| Formula | Symmetry | Functional | Remark | Result |
|---|---|---|---|---|
| face-centered cubic Tl | - | r2SCAN | - | wavelength (dip in reflectance) 520 nm; reflectance (dip in reflectance) 72 % |
| orthorhombic In$_{4}$Pd$_{2}$DyEu | Amm2 | r2SCAN | - | volume 22.7 Å³ per atom |
| monoclinic LaVO$_{2}$(IO$_{3}$)$_{4}$·H$_{2}$O | P2$_{1}$ | r2SCAN | - | electron density of states mass 13 m_e; effective density of conduction states at 300 K 1.2e+21 per cm³; distance to the next conduction band 0.00 eV; hole mass 9.4 m_e; hole density of states mass 9.2 m_e; effective density of valence states at 300 K 7e+20 per cm³ |
| struvite-type NH₄NiPO₄·6H₂O | - | HSE06 | - | theoretical least direct gap 6.41 eV |
| tetragonal SnGa$_{4}$Zn$_{3}$Sr$_{2}$ | P$\bar{4}$m2 | r2SCAN | - | nearest neighbours (Zn–Ga) 2.51 Å; nearest neighbours (Ga–Sn) 2.74 Å; nearest neighbours (Sr–Zn) 3.32 Å |
| monoclinic TbErO$_{4}$ | Cm | HSE06 | 4f levels left out | theoretical least direct gap 5.97 eV |
| orthorhombic Sn$_{2}$Zn$_{3}$Ru$_{2}$ | Pnma | r2SCAN | - | elastic constant (C44) 80.3 GPa; elastic constant (C55) 65.2 GPa; elastic constant (C66) 60.2 GPa |
| cubic HoAgCs$_{2}$Cl$_{6}$ | Fm$\bar{3}$m | r2SCAN+rVV10 shifted to the HSE06 gap | - | onset of direct absorption at 10 per μm 5.94 eV; direct absorption at 589 nm 0.00 per μm; efficiency of an ideal solar cell 0.5 μm thick by direct absorption 0.0 % |
| monoclinic KAsP$_{2}$S$_{6}$ | P2$_{1}$ | r2SCAN+rVV10 | - | mean Bader charge (K) 0.84 e; mean Bader charge (As) 0.94 e; mean Bader charge (P) 1.41 e; mean Bader charge (S) -0.76 e |
| trigonal CoAs$_{2}$O$_{6}$ | P$\bar{3}$1m | r2SCAN+U | - | electrons per atom (filled shells, Co 3d) 7.2; band centre from the valence band top (filled shells, Co 3d) -2.15 eV; electrons per atom (filled shells, As 4s) 0.7; band centre from the valence band top (filled shells, As 4s) -10.02 eV; electrons per atom (filled shells, As 4p) 1.2; band centre from the valence band top (filled shells, As 4p) -5.93 eV |
| monoclinic AcSr$_{2}$NaTe$_{4}$ | P2/m | r2SCAN+rVV10 | - | mean electron effective mass 0.42 electron masses |
| monoclinic PaCuBaS$_{4}$ | P2$_{1}$/m | r2SCAN | - | band centre from the valence band top (filled shells, Pa 5f) -1.85 eV; electrons per atom (filled shells, S 3p) 4.7; band centre from the valence band top (filled shells, S 3p) -3.03 eV |
| rhombohedral SrCo$_{3}$C$_{4}$O$_{12}$ | R3 | r2SCAN+U | Some of its fitted couplings may be false, so none of these values can be relied on | Curie Weiss temperature -7.1 K |
| CuZn2AlSe4 | I-42m | r2SCAN | - | quadrupole coupling size (Zn) 0.612 MHz; highest NQR line (Zn) 0.184 MHz; field gradient Vzz (Al) -0.088 ×10²¹ V/m²; field gradient's asymmetry (Al) 0.00; quadrupole coupling size (Al) 0.311 MHz; highest NQR line (Al) 0.093 MHz |
| Rb2InCrI6 | I4/m | r2SCAN+U+rVV10 | - | nearest neighbours (Cr–I) 2.79 Å; nearest neighbours (In–I) 3.04 Å; nearest neighbours (Rb–I) 3.74 Å |
| orthorhombic ZnNi$_{8}$Si$_{2}$ | Immm | r2SCAN | - | electrons per atom (filled shells, Ni 3d) 8.9; band centre from the Fermi level (filled shells, Ni 3d) -1.92 eV; electrons per atom (filled shells, Zn 3d) 9.9; band centre from the Fermi level (filled shells, Zn 3d) -7.30 eV; electrons per atom (filled shells, Si 3p) 3.2; band centre from the Fermi level (filled shells, Si 3p) -4.75 eV |
| GaSnBrCl2 | P21/m | r2SCAN+rVV10 | - | distance to the next valence band 0.09 eV |
| monoclinic PuKO$_{4}$ | C2/c | r2SCAN+U | - | net magnetic moment 0.00 μB per atom |
| triclinic Au$_{7}$Pd$_{4}$Mn | P$\bar{1}$ | r2SCAN | - | elastic constant (C44) 35.4 GPa; elastic constant (C55) 32.5 GPa; elastic constant (C66) 42.2 GPa; elastic constant (C14) 0.8 GPa; elastic constant (C15) 14.8 GPa; elastic constant (C16) 1.3 GPa |
| monoclinic Mn$_{2}$Ca$_{11}$N$_{10}$ | Cm | r2SCAN | - | elastic constant (C46) -6.4 GPa |
| In7Sn4Bi | C2/m | r2SCAN | - | colour CIELAB (L*) 93; colour CIELAB (a*) -1; colour CIELAB (b*) -2; colour CIELAB (C*) 2 |
| orthorhombic Zn$_{5}$NiLa$_{2}$ | Cmcm | r2SCAN | - | width of hyperbolic range 0.00 eV; mean interband ε2 from 800 to 2500 nm 57 |
| tetragonal Sn$_{13}$Ni$_{4}$Yb$_{7}$ | P4/m | r2SCAN | - | resistivity times mean free path along worst axis 42.5 ×10⁻¹⁶ Ω m² |
| rhombohedral CrSrF$_{6}$ | R$\bar{3}$ | r2SCAN+U | - | magnetisation 0.20 T |